Formula & Space group & Case & Method & Result \\
\hline
S$_{2}$Sb & - & isolated sheet & BLYP+D3 & electron affinity 2.9 eV \\
Rb3RhH6 & Fm-3m & (110) surface, 9.1 Å film & MS0 & surface energy 0.4 J/m² \\